First-principles data

Y6In2N (Fm-3m), Ge substituting for In, 1 in 8
functional: rMS-RPBEl
remark: doubtful: it includes the strain energy of another functional's geometry
substitutional energy: 0.20 eV

TiLaSb2 (P4/nmm), (101) face, thickness t = 11.9 Å
functional: PBEsol
calculated E_gap: 0.00 eV

Si2GeN4 (P21/m), neutral Si monovacancy (site 2 of 2), 28 atoms per supercell, pure elements as reference
functional: r2SCAN
formation enthalpy: 11.98 eV

BiIn6Ni4Sb (Amm2)
functional: r2SCAN
volume: 18.9 Å3/atom

RbMoPO5Cl (P4/nmm), (100) surface, 6.5 Å film
functional: PBEsol
total magnetic moment per atom: 0.11 Bohr magnetons per atom

Al6Ni5Pt (Cmmm), (010) face, thickness t = 18.5 Å
functional: MGGAC
calculated E_gap: 0.00 eV

GaIn5As2Sb4 (C2), (100) face, thickness t = 6.7 Å
functional: HSE06
calculated E_gap: 0.79 eV

ScZrRh6 (P4/mmm), neutral Rh vacancy (site 2 of 2), 32-atom cell
functional: r2SCAN
average displacement of first-nearest-neighbor atoms away from the defect site: -0.020 Å
maximum displacement of a host atom from its unrelaxed position: 0.095 Å